DFT results

compound	symmetry	case	theory	Voigt–Reuss–Hill shear modulus [GPa]	isotropic Young's modulus in the Voigt–Reuss–Hill (VRH) scheme [GPa]	isotropic Poisson ratio (VRH)	polycrystalline longitudinal sound velocity [km/s]	isotropic aggregate V_S [km/s]	Debye temperature (elastic) [K]
Ga2AlN3	Imm2, orthorhombic	at 8 GPa	PET-OMat-S (machine-learned potential)	114.6	290.9	0.269	8.278	4.656	695.4